First-principles data

Zr$_2$W$_3$B$_3$ (Cmcm) was studied in DFT-r2SCAN, where its formation energy equals -0.47 eV per atom.
Mo$_2$Mn$_4$Al$_3$C$_3$ (Cmcm) was studied in DFT-r2SCAN, where its formation energy equals -0.16 eV per atom.
Nb2MoO7 (P21/c) was studied in HSE06+D3, where its formation energy equals -2.43 eV per atom.
Within r²SCAN+rVV10, PdOsS$_3$ (P$\bar{1}$) is found to have a formation energy of -0.43 eV per atom.
LaRhH$_3$ (Pm$\bar{3}$m) was studied in DFT-r2SCAN, where its formation energy equals -0.63 eV per atom.
AuSb$_4$P$_5$ (P$\bar{1}$) was studied in r²SCAN+rVV10, where its formation energy equals 0.04 eV per atom.
Within r²SCAN+U, KFeF$_4$ (Pnma) is found to have a formation energy of -2.84 eV per atom.
Within r²SCAN+rVV10, Co$_3$Sn$_3$As$_4$ (P2$_1$/c) is found to have a formation energy of -0.09 eV per atom.
Measurements on TiO2 (rutile, P42/mnm) find a formation enthalpy of -944 kJ/mol (298 K). TiO$_2$ (P4$_2$/nnm) was studied in DFT-r2SCAN, where its formation energy equals -3.01 eV per atom.
Within DFT-r2SCAN, Y2ScSi2 (P4/mbm) is found to have a formation energy of -0.83 eV per atom.
Within DFT-r2SCAN, ZnCoF$_6$ (Fm$\bar{3}$m) is found to have a formation energy of -2.09 eV per atom.
Within r²SCAN+U, SrCuMn$_2$O$_5$ (P2$_1$/m) is found to have a formation energy of -2.02 eV per atom.
RbK3Na2Al2H12 (P-4m2) was studied in DFT-r2SCAN, where its formation energy equals -0.34 eV per atom.
Within r²SCAN+rVV10, Sb$_2$SiSe$_7$ (P1) is found to have a formation energy of -0.27 eV per atom.
Within r²SCAN+U+rVV10, Fe$_{10}$O$_{13}$(OH)$_2$Br$_2$ (C2) is found to have a formation energy of -1.50 eV per atom.
Within r²SCAN+U, LiBa4MnWTeO12 (Cm) is found to have a formation energy of -2.59 eV per atom.
Al$_2$C (P$\bar{3}$) was studied in DFT-r2SCAN, where its formation energy equals -0.11 eV per atom.
Within DFT-r2SCAN, Cu$_2$HfO$_5$ (P2$_1$/m) is found to have a formation energy of -1.75 eV per atom.
Within DFT-r2SCAN, HoMnFeCP (C2/m) is found to have a formation energy of -0.67 eV per atom.
Within DFT-r2SCAN, Ti$_4$GeN$_2$ (Cmcm) is found to have a formation energy of -1.41 eV per atom.
Within r²SCAN+rVV10, PtSnS$_2$ (Pc) is found to have a formation energy of -0.55 eV per atom.
NdZr$_3$Ta$_2$ (P2$_1$/m) was studied in DFT-r2SCAN, where its formation energy equals 0.07 eV per atom.
Within r²SCAN+rVV10, RuSb (Pnma) (spin polarisation off) is found to have a formation energy of -0.16 eV per atom.
Ca$_3$Se$_4$ (P$\bar{3}$m1) was studied in DFT-r2SCAN, where its formation energy equals -1.88 eV per atom.
Nb4VCo3N (R-3m) was studied in DFT-PBEsol, where its formation energy equals -0.50 eV per atom.
Within DFT-PBEsol, L10 NiPd is found to have a formation energy of 0.04 eV per atom.
CdCl2-type NiO$_2$ was studied in r²SCAN+U, where its formation energy equals -0.69 eV per atom.
GeSiSe$_4$ (P$\bar{1}$) was studied in r²SCAN+rVV10, where its formation energy equals -0.40 eV per atom.
Within r²SCAN+rVV10, CuHgO2 (Imma) is found to have a formation energy of -0.59 eV per atom.
Al$_2$RuO$_6$ (Pbcn) was studied in DFT-r2SCAN, where its formation energy equals -2.19 eV per atom.
Within DFT-r2SCAN, CsAs$_2$Cl$_7$ (Pnma) is found to have a formation energy of -1.13 eV per atom.
Sn2C (P-6m2) (no spin) was studied in DFT-r2SCAN, where its formation energy equals 0.10 eV per atom.